ZrSe$_{3}$ (zirconium triselenide) (P2$_{1}$/m, no. 11) by DFT (LDA) -> calculated smallest valence-to-conduction band gap at the same k-point 0.564 eV
Ti$_{2}$S$_{3}$Se, two-dimensional structure by rVV10 -> work function Φ 5.71 eV
ZrHfCN (Cm), +3% biaxial strain in the (010) plane, other dimensions held by DFT-r2SCAN -> avg. NN distance r$_{NN}$ 2.324 Å, minimum first-shell distance around Zr 2.320 Å, distance from Zr to its farthest first-shell neighbor 2.415 Å
Zr$_{2}$Se$_{3}$S, two-dimensional structure by DFT-PBEsol -> heat of formation -1.38 eV/atom